First-principles data

BaVAs2O8 (space group P21/c)
functional: r2SCAN+U
TCW: -1.4 K

orthorhombic TlSrInTe3 (space group Cmcm)
functional: r2SCAN+rVV10
zz component of the In electric-field-gradient tensor in its principal axis system: -9.34 ×10²¹ V/m²
η of the EFG at In: 0.56
magnitude of the In quadrupole coupling constant: 174 MHz
highest In NQR frequency: 28.3 MHz

monoclinic KMnCl4 (space group C2/c)
functional: r2SCAN+U+rVV10
AFM ordering temperature (TN): 18 K
T_ord (mean field): 37 K
TCW: -26 K
width of the magnon spectrum: 5.4 meV
spin-wave velocity vsw (maximum): 2.1 km/s
magnon velocity (minimum): 0.99 km/s

cubic Fr2NaTmCl6 (space group Fm-3m)
functional: r2SCAN+rVV10
energy separation between the two highest valence bands: 0.00 eV

cubic Sr2BiFeO6 (space group Fm-3m)
functional: DFT-HSE06
theoretical minimum direct band gap: 1.47 eV
theoretical band gap in the presence of spin-orbit coupling: 1.50 eV

cubic TiRuTe (space group F-43m)
functional: r2SCAN shifted to the HSE06 gap
static refractive index n(0): 4.03
high-frequency relative permittivity: 16.3
n(589 nm): 5.50
E_onset (direct absorption, α = 1/μm): 2.04 eV
theoretical optical absorption onset relative to Eg: 0.36 eV
E_onset (direct absorption, α = 10/μm): 2.20 eV

tetragonal Mn3Co (space group P4/mmm)
functional: DFT-r2SCAN
average Bader charge of Mn: 0.18 e
average Bader charge of Co: -0.54 e

monoclinic Rb2BaPbBr6 (space group P2_1/c)
functional: r2SCAN+rVV10
dNN(Pb–Br): 3.01 Å
dNN(Ba–Br): 3.17 Å
dNN(Rb–Br): 3.39 Å

cubic Ru2AlSn (space group Fm-3m)
functional: DFT-r2SCAN
Ru 4d contribution to N(EF) in states per eV per Ru atom: 0.48
Al 3p contribution to N(EF) in states per eV per Al atom: 0.092
Sn 5s contribution to N(EF) in states per eV per Sn atom: 0.005
Sn 5p contribution to N(EF) in states per eV per Sn atom: 0.10

hexagonal Gd3AgSnS7 (space group P6_3)
functional: DFT-r2SCAN
absolute value of the spin moment μS at the Gd site (SOC included): 6.95 Bohr magnetons
net spin moment with SOC: 6.97 μB per formula unit

monoclinic CsRb3Np2S6 (space group C2/m)
functional: r2SCAN+rVV10
average Bader charge of Cs: 0.76 e
average Bader charge of Rb: 0.81 e
average Bader charge of Np: 2.05 e
average Bader charge of S: -1.21 e

monoclinic Ca5Si2N6 (space group C2/c)
functional: DFT-HSE06
theoretical minimum direct band gap: 3.54 eV
theoretical band gap in the presence of spin-orbit coupling: 3.34 eV

Ca2PO3N (space group Pnma)
functional: r2SCAN shifted to the HSE06 gap
E_onset (direct absorption, α = 1/μm): 5.74 eV
theoretical optical absorption onset relative to Eg: 0.26 eV
E_onset (direct absorption, α = 10/μm): 6.45 eV
absorption coefficient at 589 nm from direct transitions: 0.00 per μm
theoretical maximum power conversion efficiency of a 0.5 μm thick solar cell from direct absorption: 0.0 %

cubic LuInF6 (space group Fm-3m)
functional: DFT-r2SCAN
5d-projected electron count per Lu site in the occupied bands: 0.9
occupied Lu 5d band centre relative to the VBM: -2.46 eV
4f-projected electron count per Lu site in the occupied bands: 14
occupied Lu 4f band centre relative to the VBM: -0.29 eV
5s-projected electron count per In site in the occupied bands: 0.4
occupied In 5s band centre relative to the VBM: -4.93 eV

MnPt7Ge2 (space group I4/mmm)
functional: DFT-r2SCAN
D(EF) with spin-orbit interaction: 0.44 per eV per atom

monoclinic Sr2PtAgZn6 (space group C2/m)
functional: DFT-r2SCAN
mean Sr Bader volume: 20.9 Å^3
mean Pt Bader volume: 29.8 Å^3
mean Ag Bader volume: 26.8 Å^3
mean Zn Bader volume: 19.1 Å^3